Computed values

crystal	system	theory	remark	result
V_O in a-InGaZnO4	average over samples	HSE06 + transition-state theory with r2SCAN prefactors	a learned potential made the glass; not checked against measurements	log10 of the effective defect diffusivity in cm²/s at 100 °C, Fermi level at the conduction band minimum, including trapping at charge 0 -19.9; log10 of the effective defect diffusivity in cm²/s at 200 °C, Fermi level at the conduction band minimum, including trapping at charge 0 -16.0; log10 of the effective defect diffusivity in cm²/s at 300 °C, Fermi level at the conduction band minimum, including trapping at charge 0 -13.4; log10 of the effective defect diffusivity in cm²/s at 400 °C, Fermi level at the conduction band minimum, including trapping at charge 0 -11.6
V_O in a-Ga2O3	180-atom cell, configuration 3	HISS + transition-state theory with r2SCAN prefactors	a learned potential made the glass; not checked against measurements	log10 of the effective defect diffusivity in cm²/s at 100 °C, Fermi level at the conduction band minimum, including trapping at charge 0 -40.3; log10 of the effective defect diffusivity in cm²/s at 200 °C, Fermi level at the conduction band minimum, including trapping at charge 0 -32.3; log10 of the effective defect diffusivity in cm²/s at 300 °C, Fermi level at the conduction band minimum, including trapping at charge 0 -27.0; log10 of the effective defect diffusivity in cm²/s at 400 °C, Fermi level at the conduction band minimum, including trapping at charge 0 -23.2
V_O in amorphous Ga-Zn-O (Ga:Zn = 1:2 at. ratio)	156-atom cell, configuration 2	r2SCAN + transition-state theory	a learned potential made the glass; not checked against measurements; corrected for the glass's own relaxation	base-10 logarithm of the defect diffusivity in cm²/s at 100 °C in the +2 charge state -26.3; base-10 logarithm of the defect diffusivity in cm²/s at 200 °C in the +2 charge state -21.2; base-10 logarithm of the defect diffusivity in cm²/s at 300 °C in the +2 charge state -17.9; base-10 logarithm of the defect diffusivity in cm²/s at 400 °C in the +2 charge state -15.5
vacant O site in amorphous In–Ga–Zn oxide (In:Ga:Zn = 4:2:3)	168-atom cell, configuration 5	HSE06 + transition-state theory with r2SCAN prefactors	a learned potential made the glass; not checked against measurements	base-10 logarithm of the defect diffusivity in cm²/s at 100 °C in the +2 charge state -21.9; base-10 logarithm of the defect diffusivity in cm²/s at 200 °C in the +2 charge state -17.5; base-10 logarithm of the defect diffusivity in cm²/s at 300 °C in the +2 charge state -14.6; base-10 logarithm of the defect diffusivity in cm²/s at 400 °C in the +2 charge state -12.6